Calculated properties

| Compound | Case | Theory | Remark | Result |
|---|---|---|---|---|
| Si dangling bond (backed by two N and one O) with added Br near the interface of SiO2 on Si3N4 | 0.7 Å into the a-Si3N4 from interface 2 | r2SCAN | one site in one model; its depth differs with its charge; the site was built around H, so may be tight; a lower structure may be missing; not checked against measurements | binding energy with respect to atomic Br (positive = exothermic binding) at EF = EV of amorphous Si3N4 2.14 eV |
| Si dangling-bond defect (one Ge, one O and one Si neighbor) after Br addition near the boundary between HfO2/SiO2 and Si0.75Ge0.25(001) strained to the Si lattice parameter | 0.6 Å into the Si0.75Ge0.25 from interface 1, its upper (001) face against SiO2 | HISS | one site in one model; the site was built around H, so may be tight; a lower structure may be missing; not checked against measurements | detachment energy of bromine as a free atom, with the charge state staying at 0 3.02 eV; binding energy (BE) relative to gas-phase atomic Br (EF − E_VBM = 0 in Si0.75Ge0.25, positive means bound) 2.67 eV; Br binding energy Eb (free-atom reference, positive if bound, EF at Si0.75Ge0.25 midgap) 3.02 eV; binding energy relative to an isolated Br atom with the Fermi level at the conduction band minimum of Si0.75Ge0.25 (positive = bound) 3.02 eV |
| SiO2 on (001) silicon | Si dangling bond (backed by three Si, a model of the Pb1 centre) with added Br near the interface, Si side of interface 2, d = 0.7 Å | HISS | one site in one model; the site was built around H, so may be tight; a lower structure may be missing; not checked against measurements | detachment energy of bromine as a free atom, with the charge state staying at 0 2.90 eV; Br detachment energy to a free atom (electron chemical potential at the Si valence band top, positive if bound) 2.90 eV; binding energy relative to an isolated Br atom with the Fermi level at Si midgap (positive = bound) 2.90 eV; energy gained on binding a free bromine atom when the Fermi level lies at the conduction band minimum of silicon 2.78 eV |